Computed values

CaLaNi (Cmcm) by r²SCAN -> spectral width of the hyperbolic regime 0.00 eV, interband ε_2 averaged over 800–2500 nm 33
CaRhIn4 (Pmma) by r²SCAN -> spectral width of the hyperbolic regime 0.00 eV, interband ε_2 averaged over 800–2500 nm 27
Ca3Pd2Au4 (C2/m) by r²SCAN -> spectral width of the hyperbolic regime 0.00 eV, interband ε_2 averaged over 800–2500 nm 29
YRh3 (R-3m) by r²SCAN -> spectral width of the hyperbolic regime 0.00 eV, interband ε_2 averaged over 800–2500 nm 59